{"compound": "orthorhombic Nb2Ti2CN3", "space_group": "Pmmm", "system": "+1% [010] uniaxial strain, lateral dimensions fixed", "method": "GGA-PBEsol", "mean distance to the closest neighbouring atom [Å]": 2.154, "shortest C nearest-neighbour distance [Å]": 2.135, "maximum first-shell C–neighbour separation r_max [Å]": 2.178}
{"compound": "trigonal ordered Hf0.25Zr0.75Se2", "space_group": "P-3m1", "system": "+1.6% biaxial strain parallel to (0001), zero out-of-plane strain", "method": "PBE+D3(BJ)", "mean distance to the closest neighbouring atom [Å]": 2.688, "shortest Hf nearest-neighbour distance [Å]": 2.682, "maximum first-shell Hf–neighbour separation r_max [Å]": 2.682}